First-principles data

compound & space group & case & functional & remark & ⁶⁹Ga A-tensor eigenvalue of least magnitude [MHz] & ⁶⁹Ga principal hyperfine coupling constant (second largest in magnitude) [MHz] & largest-magnitude principal value of the ⁶⁹Ga hyperfine tensor [MHz] \\
\hline
IGZO (InGaZnO4) & P2/m, No. 10 & Va_{In}–Ga_{Zn}, Ga and Zn ordered in rows, charge -1, spin 1/2, on the In site with 6 O at a mean 2.19 Å, about Cs symmetry, nucleus: Ga with 4 O at 1.81 to 1.90 Å, part of the defect, 5.72 Å from the atom with the most spin & HSE06 & the isotropic part lacks core polarization & -0.07 & -0.11 & 0.19 \\
gallium nitride (GaN) & - & Co_{i}, charge +2, spin 3/2, about C3v symmetry, nucleus: Ga with 4 N at 1.94 to 1.98 Å, 3.82 Å from the atom with the most spin, mean of 3 alike & HSE06 & the isotropic part lacks core polarization & -0.03 & -1.04 & -1.54 \\